Computed values

r²SCAN run on TaRhSi (space group Pnma) finished: shear modulus = 131.2 GPa, Young's modulus = 336 GPa
r²SCAN run on Sc2Ni2CuSi5 (space group No. 72) finished: shear modulus = 65.1 GPa, Young's modulus = 170 GPa
r²SCAN+rVV10 run on alpha-PbO (space group P4/nmm) finished: shear modulus = 14 GPa, Young's modulus = 36 GPa
r²SCAN+rVV10 run on Sr4Zn2Sn3N8 (space group No. 164) finished: shear modulus = 81 GPa, Young's modulus = 205 GPa
r²SCAN run on Re6BC3 (space group No. 187) finished: shear modulus = 281 GPa, Young's modulus = 688 GPa
r²SCAN run on MoRuGe (space group No. 62) finished: shear modulus = 95 GPa, Young's modulus = 249 GPa
GGA-PBE run on NaHS (space group No. 11) finished: shear modulus = 7.7 GPa, Young's modulus = 20 GPa
r²SCAN run on Ti5Mo5Ge2B4 (space group No. 8) finished: shear modulus = 152 GPa, Young's modulus = 369 GPa